formula & system & functional & remark & result \\
\hline
m-HfO$_{2}$ & F$_{\mathrm{i}}$–Zr$_{\mathrm{Hf}}$ pair, charge -1 & DFT (r2SCAN) & - & Bader charge of O (one atom 1.8 Å from the defect's centre) -1.27 e; Bader charge of O (one atom 1.9 Å from the defect's centre) -1.28 e; Bader charge of O (one atom 2.4 Å from the defect's centre) -1.36 e; Bader charge of O (one atom 2.6 Å from the defect's centre) -1.29 e; Bader charge of Hf (one atom 2.8 Å from the defect's centre) 2.66 e; Bader charge of O (one atom 2.9 Å from the defect's centre) -1.35 e \\
monoclinic ZrO$_{2}$ & F$_{\mathrm{i}}$–Ga$_{\mathrm{Zr}}$ pair, charge 0, on the O site with 3 Zr at 2.05 to 2.16 Å & DFT (r2SCAN) & - & Bader charge of O (one atom 2.0 Å from the defect's centre, the lower in value of 2 sorts there) -1.35 e; Bader charge of O (one atom 2.0 Å from the defect's centre, the higher in value of 2 sorts there) -0.67 e; Bader charge of Zr (one atom 2.1 Å from the defect's centre) 2.68 e; Bader charge of Zr (one atom 2.2 Å from the defect's centre) 2.69 e; Bader charge of O (one atom 2.3 Å from the defect's centre) -1.29 e; Bader charge of O (one atom 2.7 Å from the defect's centre) -1.28 e \\
(101) face of alpha-cristobalite SiO$_{2}$ carrying 4.9 hydroxyls per square nanometre as single silanols & surface O atom (bonded to Si, and to Zr of the adsorbate; level with the adsorbate-free surface's top heavy atom; one of 2 alike) beside the adsorbed product of the step O-H* + O-ZrCl3* → (O)2ZrCl2* + HCl (earlier: ZrCl4 binds at O-H and loses Cl as HCl), coverage 0.61 per nm² & r2SCAN on r2SCAN+rVV10 geometries & the product may have lower forms & Bader charge of O (ground state) -1.43 e; Bader charge of O (with the core hole, counting its charge) -0.82 e \\